| Crystal | Symmetry | Case | Functional | Result |
|---|---|---|---|---|
| gallium nitride (GaN) | #186 | B substituting for Ga at an a-type threading edge dislocation (TED), Burgers vector 1/3⟨11-20⟩, line along [0001], glide plane (1-100), core structure: 8 ring, one defect per 10.4 Å of line | r2SCAN | distance between boron and its closest atom in the bulk, charge 0 1.66 Å; q_Löwdin(B), bulk, defect charge 0 0.41 e; relaxation volume Ω_rel in the bulk for charge state 0 -13.2 Å3 |
| silicon carbide (SiC) | #186 | B substituting for Si at an a-type threading edge dislocation (TED), 4H polytype, Burgers vector 1/3⟨11-20⟩, line along [0001], glide plane (1-100), lowest core structure found, one defect per 10.1 Å of line | r2SCAN | dNN(B) at the dislocation core, q = -1 1.51 Å; Löwdin Q(B), core site, charge state -1 0.08 e; distance from the dislocation core center to the most stable site, q = -1 2.5 Å; excess Voronoi volume of its most stable site in the clean dislocation core, for charge state -1 14.7 % |